First-principles data

According to r2SCAN, Ga<sub>2</sub>AlN<sub>3</sub> (gallium aluminum nitride) in Cmc2<sub>1</sub>, No. 36 has a shear modulus of 120 GPa and an E-modulus of 300 GPa.
At the r2SCAN level, Ti<sub>7</sub>W<sub>6</sub>O<sub>30</sub> (titanium tungsten oxide) in P3, No. 143 shows a shear modulus of 66 GPa and an E-modulus of 159 GPa.